* Ag2ReI6 (space group P-62m): r2SCAN+rVV10 D_calc 6.48 g/cc, energy relative to competing phases 58 meV atom⁻¹, atomisation energy per atom 2.66 eV atom⁻¹
* Sr3Fe2SiO8 (space group Pmc21): r2SCAN+U D_calc 4.81 g/cc, energy relative to competing phases 39 meV atom⁻¹
* CaPdAs (space group P-6m2), no spin: r2SCAN meta-GGA D_calc 5.78 g/cc, atomisation energy per atom 4.08 eV atom⁻¹, N(EF) 0.424 per eV per atom
* NaOH·2H2O (space group Pmm2): r2SCAN+rVV10 D_calc 1.66 g/cc, energy relative to competing phases 31 meV atom⁻¹, atomisation energy per atom 3.57 eV atom⁻¹
* Sr3Ga5 (space group P-62m): r2SCAN meta-GGA D_calc 4.82 g/cc, energy relative to competing phases 169 meV atom⁻¹, atomisation energy per atom 2.86 eV atom⁻¹, N(EF) 0.51 per eV per atom
* Li3NiGa2 (space group I41/amd): r2SCAN meta-GGA D_calc 4.61 g/cc, energy relative to competing phases 16 meV atom⁻¹, atomisation energy per atom 2.83 eV atom⁻¹, N(EF) 0.35 per eV per atom
* Ba2YCrO6 (space group Fm-3m): r2SCAN+U D_calc 6.11 g/cc, energy relative to competing phases 96 meV atom⁻¹
* BaCd(SO4)2 (space group P321): r2SCAN meta-GGA D_calc 4.18 g/cc, energy relative to competing phases 24 meV atom⁻¹, atomisation energy per atom 4.61 eV atom⁻¹
* RbBiIn2O6 (space group R-3): r2SCAN meta-GGA D_calc 5.45 g/cc, energy relative to competing phases 37 meV atom⁻¹, atomisation energy per atom 4.01 eV atom⁻¹
* diarsenic trioxide (space group P-42_1c): DFT (PBE) D_calc 2.85 g/cc, energy relative to competing phases 19 meV atom⁻¹, atomisation energy per atom 4.24 eV atom⁻¹; vs experiment: As2O3 (amorphous): density 3738 kg/m³ (298 K); As2O3 (arsenolite, Fd-3m): cohesive energy 4.1007 eV per atom (0 K)
* Cs6Tl2Pb7 (space group P1): r2SCAN meta-GGA D_calc 5.67 g/cc, energy relative to competing phases 13 meV atom⁻¹, atomisation energy per atom 2.19 eV atom⁻¹
* Cu2B2S3 (space group C2/m): DFT (PBE) D_calc 3.76 g/cc, atomisation energy per atom 4.37 eV atom⁻¹
* Cs2ThCl6 (space group P-3m1): r2SCAN+rVV10 D_calc 4.01 g/cc, energy relative to competing phases -80 meV atom⁻¹, atomisation energy per atom 4.32 eV atom⁻¹
* Cs2HgBr2Cl2 (space group I4/mmm): r2SCAN+rVV10 D_calc 4.60 g/cc, energy relative to competing phases -14 meV atom⁻¹, atomisation energy per atom 2.71 eV atom⁻¹
* ZnMn2O3 (space group Cmc21): r2SCAN meta-GGA D_calc 4.91 g/cc, energy relative to competing phases 13 meV atom⁻¹, atomisation energy per atom 4.54 eV atom⁻¹
* KCuTe (space group P63/mmc): r2SCAN meta-GGA D_calc 4.45 g/cc, energy relative to competing phases -18 meV atom⁻¹, atomisation energy per atom 3.04 eV atom⁻¹
* Li3TlTiSe4 (space group P-43m): r2SCAN+rVV10 D_calc 3.88 g/cc, energy relative to competing phases 67 meV atom⁻¹, atomisation energy per atom 3.71 eV atom⁻¹
* lead(II) selenide (space group P4/nmm): r2SCAN meta-GGA D_calc 8.05 g/cc, energy relative to competing phases 170 meV atom⁻¹, atomisation energy per atom 3.18 eV atom⁻¹; vs experiment: PbSe (Fm-3m): cohesive energy 523 kJ/mol, or 2.71 eV per atom (heats of formation); PbSe (clausthalite, Fm-3m): density 8.269 g/cm³ (X-ray)
* ScPtSn (space group P-62c): r2SCAN meta-GGA D_calc 10.20 g/cc, energy relative to competing phases 28 meV atom⁻¹, atomisation energy per atom 5.40 eV atom⁻¹, N(EF) 0.44 per eV per atom
* Sr2Bi2MnO6 (space group Imm2): r2SCAN meta-GGA D_calc 7.02 g/cc, energy relative to competing phases 99 meV atom⁻¹, atomisation energy per atom 4.66 eV atom⁻¹, N(EF) 0.10 per eV per atom
* V2AlB6 (space group P6/mmm): DFT (PBE) D_calc 4.41 g/cc, energy relative to competing phases 28 meV atom⁻¹, atomisation energy per atom 6.23 eV atom⁻¹, N(EF) 0.29 per eV per atom
* CaMn2F6 (space group Immm): r2SCAN meta-GGA D_calc 4.03 g/cc, energy relative to competing phases 34 meV atom⁻¹, atomisation energy per atom 4.84 eV atom⁻¹
* W2O3F6 (space group C2): r2SCAN+U+rVV10 D_calc 6.26 g/cc, energy relative to competing phases 4 meV atom⁻¹
* Li4VTcO8 (space group F-43m): r2SCAN meta-GGA D_calc 3.54 g/cc, atomisation energy per atom 5.03 eV atom⁻¹